DFT results

| Compound | Space group | Theory | Remark | Bulk modulus K [GPa] | measured |
|---|---|---|---|---|---|
| CdMgO3Zn | P2_1/m | GGA-PBEsol | - | 156 | - |
| Pb2SeSn2Te3 | Cm | PET-OMAD-S (machine-learned potential) | - | 41 | - |
| ordered In0.8Al0.2Sb | I-4m2 | PET-OMat-S (machine-learned potential) | - | 41 | - |
| N6NbTi4Zr | P3m1 | PET-OMAD-S (machine-learned potential) | - | 262 | - |
| ZnGaAl | F-43m | HSE | - | 64 | - |
| Fe2Ga3InMn2 | Fmmm | r²SCAN | not the ground state; doubtful | 102 | - |
| OPtSc3 | Pm-3m | GGA-PBEsol | - | 140 | - |
| CsRbHgGeSe4 | I222 | PET-OMAD-S (machine-learned potential) | - | 21 | - |
| Sc3NiAl4 | Im-3m | GGA-PBEsol | - | 90 | - |
| ordered CaAs0.5P3.5 | P1 | r²SCAN | - | 51 | - |
| GeNi2Ti | P6_3/mmc | MACE-MPA-0 (machine-learned potential) | - | 172 | - |
| GaIr3Sc2 | R-3m | PET-OMat-S (machine-learned potential) | - | 181 | - |
| InO3Sb | R3m | GGA-PBEsol | - | 80 | - |
| scheelite-type MoO4Sr | I4_1/a | GGA-PBEsol | - | 72 | bulk modulus = 72.6 GPa (adiabatic, Hill average from single-crystal elastic constants, ultrasonic pulse) |
| Ba4CaSe5 | R-3m | GGA-PBEsol | - | 42 | - |
| Al4NPAs2 | P-42m | HSE12s | - | 102 | - |
| BaCoF6 | R-3m | GGA-PBEsol | doubtful | 57 | - |
| S2Sn | Fd-3m | GGA-PBEsol | - | 41 | S2Sn (P-3m1): bulk modulus = 27.9 GPa |
| OPb5Sb2Te | P4/mmm | GGA-PBEsol | - | 51 | - |
| As2In5P2Sb | Cm | PET-OMAD-S (machine-learned potential) | - | 54 | - |
| CdCu2I4 | I-42m | PET-MAD-S 1.6 (machine-learned potential) | - | 22 | - |
| Y3AgGa2 | P4/mmm | GGA-PBEsol | - | 73 | - |
| Cu2Mo2RhRu3 | Amm2 | GGA-PBEsol | - | 281 | - |
| As3Hf3NP2Zr3 | Cm | GGA-PBEsol | - | 151 | - |